Ni₆CoFe₇ [P4/mmm], uniaxially strained by +2.4% along [001] | MEAM (force field) | strain energy per atom 4.563 meV atom⁻¹ | σ_uniaxial (tensile > 0) 5.367 GPa
MoWSe₄ [P6̄m2], +3.6% (0001) biaxial strain | r2SCAN+rVV10 | strain energy per atom 36.93 meV atom⁻¹ | direction-averaged in-plane stress σip (positive for tension) 7.512 GPa
GeSb₂SeTe₃ [R3m], uniaxially strained by -0.75% along [112̄0] | rev-vdW-DF2 | strain energy per atom 0.300 meV atom⁻¹ | σ_uniaxial (tensile > 0) -0.413 GPa
Ba2TiNbO6 [P4/mmm], +2% uniaxial strain along [100] | SevenNet-0 (machine-learned potential) | strain energy per atom 3.452 meV atom⁻¹ | σ_uniaxial (tensile > 0) 3.920 GPa
Ga₂InN₃ [P3m1], +1% (0001) biaxial strain | PET-OMat-S (machine-learned potential) | strain energy per atom 2.607 meV atom⁻¹ | direction-averaged in-plane stress σip (positive for tension) 3.061 GPa
TaNbC [P3m1], -1.5% biaxial strain in the (0001) plane | PET-MAD-S 1.6 (machine-learned potential) | strain energy per atom 8.478 meV atom⁻¹ | direction-averaged in-plane stress σip (positive for tension) -6.615 GPa
B₆N₃AsP₂ [Cm], +3% (001) biaxial strain | MACE-MPA-0 (machine-learned potential) | strain energy per atom 21.42 meV atom⁻¹ | direction-averaged in-plane stress σip (positive for tension) 12.13 GPa
Zr₃HfO₈ [P4̄2m], +2% biaxial strain parallel to (001), zero out-of-plane strain | PBEsol | strain energy per atom 15.31 meV atom⁻¹ | direction-averaged in-plane stress σip (positive for tension) 11.16 GPa
MgZnO2 [R-3m], -4.5% biaxial strain in the (0001) plane | rigid-ion Morse (force field) | strain energy per atom 48.89 meV atom⁻¹ | direction-averaged in-plane stress σip (positive for tension) -20.23 GPa
NiCoGeSi [Pmm2], uniaxially strained by +2.4% along [001] | PET-OMat-S (machine-learned potential) (remark: doubtful: it relaxed to a cell whose proportions differ from the given one's by over 8%) | strain energy per atom 4.907 meV atom⁻¹ | σ_uniaxial (tensile > 0) 5.345 GPa
Al₄GaInN₆ [Cm], uniaxially strained by -0.75% along [010] | PBEsol | strain energy per atom 0.584 meV atom⁻¹ | σ_uniaxial (tensile > 0) -2.093 GPa
HfCdZnGeO₆ [R3], +0.75% (0001) biaxial strain | PET-OMat-S (machine-learned potential) | strain energy per atom 1.395 meV atom⁻¹ | direction-averaged in-plane stress σip (positive for tension) 2.634 GPa
TiHfN [Cmmm], uniaxially strained by -1% along [010] | PET-OMAD-S (machine-learned potential) | strain energy per atom 1.420 meV atom⁻¹ | σ_uniaxial (tensile > 0) -3.428 GPa
NiFeB₂ [Pmn2₁], -1.2% (001) biaxial strain | PET-MAD-S 1.6 (machine-learned potential) | strain energy per atom 3.157 meV atom⁻¹ | direction-averaged in-plane stress σip (positive for tension) -5.479 GPa
CsCl-type ruthenium aluminide, uniaxially strained by -1.2% along [001] | SevenNet-l3i5 (machine-learned potential) | strain energy per atom 1.501 meV atom⁻¹ | σ_uniaxial (tensile > 0) -2.970 GPa
Sn₂ZnCdCu₄S₈ [P4̄2m], -0.5% (001) biaxial strain | PBEsol | strain energy per atom 0.294 meV atom⁻¹ | direction-averaged in-plane stress σip (positive for tension) -0.414 GPa